Computed values

Task: estimate the revPBE result for LiBH4 (space group Pnma) (remark: it relaxed far from the starting structure).
Answer: cell volume per atom 9.8 Å^3/atom